First-principles data

[SevenNet-l3i5 (machine-learned potential)] FePt8 in I4/mmm: minimum optical phonon frequency ω_min at the Γ point (imaginary modes negative) = 61.12 1/cm
[r²SCAN] α-PbO2-type SnO2 in Pbcn, -1.5% biaxial strain in the (100) plane: threshold energy for strong absorption (10 per micrometer) = 4.224 eV, reflectance at 589 nm = 12.19 %, n(589 nm) = 2.073, extinction coefficient κ (λ = 589 nm) = 0.002, n(193 nm) = 2.250, extinction coefficient κ (λ = 193 nm) = 0.524 [experiment: unstrained SnO2 (rutile, P42/mnm): refractive index 2 (approximate)]
[MACE-MPA-0 (machine-learned potential)] Cs5AuAs2 in R-3m (remark: without LO-TO splitting): highest optical phonon frequency at Γ = 184 1/cm
[r²SCAN] Nb2VCr in P4/mmm: mean atomic volume = 15.2 Å³/atom
[r²SCAN] Hf4Mn in Ibam, +1% biaxial strain in the (001) plane: density of states N(E) averaged over approximately E_F ± 0.2 eV = 1.015 states/eV per atom, spin polarisation of the electronic states near the Fermi level = -2.10 %, maximum spin magnetic moment on a single atom = 1.904 Bohr magnetons
[PBEsol] HfTi2N3 in C2/m, +1% biaxial strain in the (010) plane, other dimensions held: density of states N(E) averaged over approximately E_F ± 0.4 eV = 0.392 states/eV per atom, energy relative to the unstrained structure = 4.174 meV/atom, mean in-plane stress σ_∥ (positive = tensile) = 6.638 GPa
[GFN1-xTB (tight binding)] B5N4Sb in Imm2: density of states N(E) averaged over approximately E_F ± 0.2 eV = 0.095 states/eV per atom
[LDA] C10H7Cl2NO3S in P-1: calculated smallest direct gap = 2.713 eV
[LDA] Y5NiTe4 in I4/m: density of states N(E) averaged over approximately E_F ± 0.2 eV = 0.741 states/eV per atom
[LDA] NbMo3Se6Te2 in P3m1: density of states N(E) averaged over approximately E_F ± 0.4 eV = 0.256 states/eV per atom
[PBEsol] Pb8Te3SeH8 in C2/m: calculated energy gap = 0.00 eV
[r²SCAN] Pt8Sn in I4/mmm, +1.6% biaxial strain in the (110) plane: density of states N(E) averaged over approximately E_F ± 0.2 eV = 0.977 states/eV per atom, energy relative to the unstrained structure = 4.850 meV/atom, mean in-plane stress σ_∥ (positive = tensile) = 2.765 GPa
[PBEsol+DMFT] ordered Hf0.5Ti0.5O2 in Pm, on the lattice of HfZrO4: largest local d moment surviving at long times in the paramagnet = 0.000 Bohr magnetons, maximum short-time (τ = 0) d-shell moment = 1.155 Bohr magnetons
[PBEsol+DMFT] TiTa2C in Cmmm: largest local d moment surviving at long times in the paramagnet = 0.143 Bohr magnetons, maximum short-time (τ = 0) d-shell moment = 1.571 Bohr magnetons, quasiparticle mass renormalisation = 1.108
[PBEsol+SOC] ordered Si0.5Sn0.5 in F-43m, +1.5% biaxial strain in the (111) plane, other dimensions held (remark: doubtful: the gap is so narrow that the bands may be crossed or inverted): calculated smallest direct gap = 0.176 eV
[r²SCAN] AgCo4NiGa2 in R-3m: density = 9.232 g/cc, avg. NN distance r_NN = 2.422 Å, lattice parameter a = 4.075 Å, unit-cell parameter c = 20.32 Å, average of the 8 shortest interatomic distances from the Ag site = 2.572 Å